Within DFT-PBE, wurtzite BP [P63mc] is found to have an effective mass of electrons of 0.35 m_e. In the lab, BP (zincblende, F-43m) shows an electron mass of 0.67 m_e (300 K). perovskite barium stannate (20 GPa) was studied in PBE+D3(BJ)+SOC, where its effective mass of electrons equals 0.20 m_e. As measured, BaSnO3 (cubic perovskite, Pm-3m) has an electron mass of 0.19 m_e (film, 1.6e+19 carriers per cm³, n-type, at or below this carrier density). Within DFT-PBE, zinc-blende silicon carbide (+1% uniaxial strain parallel to [110]) is found to have an effective mass of electrons of 0.30 m_e. Experimentally, unstrained SiC (zincblende, F-43m) has an electron mass of 0.31 m_e. NaCl-type strontium sulfide (sheared by +3% between the [001] and [110] axes) was studied in PBE+D3 (remark: doubtful), where its effective mass of electrons equals 0.41 m_e. Within DFT (r2SCAN), lutetium arsenate [I41/amd] is found to have an effective mass of electrons of 0.42 m_e. Within DFT-PBEsol, BaPb3F8 [Pm-3m] is found to have an effective mass of electrons of 1.01 m_e. Within DFT (LDA), ordered Mg0.5Zn0.5Se [P3m1] is found to have an effective mass of electrons of 0.12 m_e. ordered NaMg0.25Zn0.75As [I-42m] was studied in DFT (LDA), where its effective mass of electrons equals 0.06 m_e.